Simulation summary

We ran ωB97X-D3(BJ) on gaseous Fe(acac)3⁺ (triplet, cation of: tris(acetylacetonato)iron) (remark: a ground state's spin is unsure) and found that its Fe Hirshfeld charge is 0.46 e, its least positive Hirshfeld charge on one acetylacetonato ligand is 0.17 e, its most positive Hirshfeld charge on one acetylacetonato ligand is 0.19 e, its Hirshfeld spin on Fe is 1.78, its lowest Hirshfeld spin population on one acetylacetonato ligand is 0.05 and its highest Hirshfeld spin population on one acetylacetonato ligand is 0.10.